We ran PBEsol on perovskite CaTiO3 with 3 Sn for Ti in 8 formula units (one quasi-random cell, stress-free, space group P1, pseudocubic axes a ≤ b ≤ c, single domain at 0 K and fixed strain) (remark: the same calculation in r2SCAN+rVV10 missed its lab check; the cell is polar, so this may be a frozen ferroelectric's response; r2SCAN+rVV10 overestimates undoped CaTiO3's permittivity) and found that its mean static permittivity is 71.4, its static permittivity along a is 73.1, its static permittivity along b is 107 and its static permittivity along c is 34.3.

When polar orthorhombic (Pca21) HfO2 with La on 6.25% of the cation sites and Ta on 6.25% of the cation sites ((001) film at +2% biaxial strain, one quasi-random Hf28La2Ta2O64 cell) is calculated with PBEsol (remark: not checked against measurements), the mean static permittivity (at fixed strain) is 27.7, the static permittivity normal to the film (at fixed strain) is 27.2, the mean optical permittivity is 5.18, the static permittivity along the long axis a (at fixed strain) is 22.9, the static permittivity along b (at fixed strain) is 33.0 and the static permittivity along the polar axis c (at fixed strain) is 27.2.

When monoclinic HfO2, space group P21/c, with Ga on 12.5% and Ta on 12.5% of cation sites (no applied stress, one SQS realization with cell contents Hf24Ga4Ta4O64) is calculated with HSE06, the mean static permittivity (at fixed strain) is 18.7, the lowest principal static permittivity (at fixed strain) is 16.0, the middle principal static permittivity (at fixed strain) is 19.2 and the highest principal static permittivity (at fixed strain) is 21.0.

We ran r2SCAN+rVV10 on monoclinic Hf0.5Zr0.5O2, space group P21/c, doped with dysprosium (18.8% of cation sites) and containing 4.69% compensating oxygen vacancies (no applied stress, one SQS realization with cell contents Hf13Zr13Dy6O61) and found that its mean static permittivity (at fixed strain) is 17.7, its lowest principal static permittivity (at fixed strain) is 15.7, its middle principal static permittivity (at fixed strain) is 18.3 and its highest principal static permittivity (at fixed strain) is 19.2.

When tetragonal (P42/nmc) Hf0.5Zr0.5O2 with Y on 6.25% of the cation sites and compensating vacancies on 1.56% of the O sites (clamped to the polar phase's (001) plane at +3% biaxial strain, in its own lowest orientation, one quasi-random Hf15Zr15Y2O63 cell) is calculated with LDA (remark: the same calculation in r2SCAN+rVV10 missed its lab check; the tetragonal cell is distorted, and is tetragonal only on average), the mean static permittivity (at fixed strain) is 31.3, the static permittivity normal to the film (at fixed strain, with its fourfold axis in the film's plane) is 28.6, the lowest principal static permittivity (at fixed strain) is 18.5, the middle principal static permittivity (at fixed strain) is 27.7 and the highest principal static permittivity (at fixed strain) is 47.7.

When TiO2 (anatase, 8 f.u.) with La on 1 of the Ti sites and 1 Li in interstitial positions (lowest-energy configuration found, relaxed to zero stress, space group P1, parent anatase axes with a ≤ b, single domain at 0 K and constant strain) is calculated with LDA (remark: the same calculation in r2SCAN+rVV10 missed its lab check; the cell is polar, so this may be a frozen ferroelectric's response), the mean static permittivity is 37.2, the static permittivity along a is 34.7, the static permittivity along b is 51.9 and the static permittivity along c is 25.1.

We ran r2SCAN on polar orthorhombic (Pca21) Hf0.5Zr0.5O2 with C on 12.5% of the cation sites (no applied stress, one SQS realization with cell contents Hf14Zr14C4O64) (remark: linear only in small fields) and found that its mean static permittivity (at fixed strain) is 22.4, its static permittivity along the long axis a (at fixed strain) is 18.5, its static permittivity along b (at fixed strain) is 21.5 and its static permittivity along the polar axis c (at fixed strain) is 27.3.

We ran LDA on t-ZrO2:Al (P42/nmc) with 6.25% Al on the cation sublattice and 1.56% charge-compensating V_O on the O sublattice (polar-phase (111) in-plane lattice, ε_∥ = +3%, this phase in its lowest-energy epitaxial orientation, single quasirandom Zr30Al2O63 supercell) (remark: the same calculation in r2SCAN+rVV10 missed its lab check; the tetragonal cell is distorted, and is tetragonal only on average) and found that its mean static permittivity (at fixed strain) is 38.1, its static permittivity normal to the film (at fixed strain, with its fourfold axis at about 55° to the film's normal) is 27.0, its lowest principal static permittivity (at fixed strain) is 19.8, its middle principal static permittivity (at fixed strain) is 32.4 and its highest principal static permittivity (at fixed strain) is 62.1.

When the P21/c monoclinic phase of HfO2 with N dopants at 9.38% of anion sites and charge-neutralizing O vacancies at 4.69% of sites (fully relaxed Hf32O55N6 supercell) is calculated with LDA, the mean static permittivity (at fixed strain) is 18.3, the lowest principal static permittivity (at fixed strain) is 16.2, the middle principal static permittivity (at fixed strain) is 18.9 and the highest principal static permittivity (at fixed strain) is 19.7.

We ran PBEsol on rutile TiO2 with 4 In for Ti and 2 O vacancies in 8 formula units (lowest arrangement found, stress-free, space group Imma, the ideal rutile cell's axes a ≤ b, single domain at 0 K and fixed strain) (remark: the same calculation in r2SCAN+rVV10 missed its lab check; the rutile cell is probably only metastable; undoped rutile TiO2 comes out much too soft) and found that its mean static permittivity is 19.5, its static permittivity along a is 15.7, its static permittivity along b is 15.7 and its static permittivity along c is 27.1.

We ran r2SCAN on the tetragonal P42/nmc phase of HfO2 with La (3.12% of cation sites) and Sc (3.12% of cation sites), charge-balanced by vacancies on 1.56% of the O sublattice (no applied stress, one SQS realization with cell contents Hf30LaScO63) (remark: the same calculation in r2SCAN+rVV10 missed its lab check; the tetragonal cell is distorted, and is tetragonal only on average) and found that its mean static permittivity (at fixed strain) is 31.0, its lowest principal static permittivity (at fixed strain) is 24.3, its middle principal static permittivity (at fixed strain) is 32.5 and its highest principal static permittivity (at fixed strain) is 36.3.

We ran r2SCAN+rVV10 on monoclinic HfO2, space group P21/c, doped with nickel (9.38% of cation sites) and containing 4.69% compensating oxygen vacancies (no applied stress, one SQS realization with cell contents Hf29Ni3O61) (remark: an electronic state is unsure) and found that its mean static permittivity (at fixed strain) is 16.4, its lowest principal static permittivity (at fixed strain) is 14.3, its middle principal static permittivity (at fixed strain) is 17.0 and its highest principal static permittivity (at fixed strain) is 17.8.

We ran PBEsol on HfO2 (polar orthorhombic, Pca2_1) with Sc on 6.25% of cation sites and O-site vacancies of which 1.56% of O sites are compensating and 1.56% uncompensated (no applied stress, one SQS realization with cell contents Hf30Sc2O62) (remark: not checked against measurements) and found that its mean static permittivity (at fixed strain) is 22.3, its mean optical permittivity is 5.31, its static permittivity along the long axis a (at fixed strain) is 19.8, its static permittivity along b (at fixed strain) is 24.1 and its static permittivity along the polar axis c (at fixed strain) is 23.0.

When monoclinic (P21/c) HfO2 with La on 12.5% of the cation sites and compensating vacancies on 3.12% of the O sites, with the dopants clustered on neighbouring sites (fully relaxed Hf28La4O62 supercell) is calculated with HSE06 (remark: the monoclinic phase is strongly distorted), the mean static permittivity (at fixed strain) is 20.2, the lowest principal static permittivity (at fixed strain) is 17.3, the middle principal static permittivity (at fixed strain) is 20.5 and the highest principal static permittivity (at fixed strain) is 22.9.

When rutile TiO2 with 1 Gd for Ti and 1 interstitial H in 8 formula units (lowest arrangement found, stress-free, space group P1, the ideal rutile cell's axes a ≤ b, single domain at 0 K and fixed strain) is calculated with LDA (remark: the same calculation in r2SCAN+rVV10 missed its lab check; the cell is polar, so this may be a frozen ferroelectric's response; undoped rutile TiO2 comes out much too soft), the mean static permittivity is 59.2, the static permittivity along a is 50.9, the static permittivity along b is 57.4 and the static permittivity along c is 69.3.

We ran r2SCAN+rVV10 on tetragonal (P42/nmc) HfO2 with Al on 6.25% of the cation sites and Nb on 6.25% of the cation sites (stress-free, one quasi-random Hf28Al2Nb2O64 cell) (remark: this method missed its lab check; the tetragonal cell is distorted, and is tetragonal only on average; the cell is held, and may deform if free) and found that its mean static permittivity (at fixed strain) is 27.0, its lowest principal static permittivity (at fixed strain) is 16.5, its middle principal static permittivity (at fixed strain) is 29.2 and its highest principal static permittivity (at fixed strain) is 35.4.